DFT results

## Sc3SnO2 (P63/mmc)
MACE-MPA-0 (machine-learned potential) results
mean atomic volume: 15 Å^3/atom

## Ni₂AuCuIn₂ (P-6m2, no. 187)
PBEsol results
mean atomic volume: 15 Å^3/atom

## Ca₃Re₂O₇ (I4/mmm, no. 139)
HSE06 results
density of states within about 0.4 eV of the Fermi energy: 0.263 states/eV per atom

## IrNi₁₂Ga₃ (P4/mmm, no. 123)
PBEsol results
lattice parameter a: 3.555 Å
lattice parameter c: 14.12 Å
mass per unit volume: 10.29 g/cm3
average nearest-neighbor distance ⟨d_NN⟩: 2.492 Å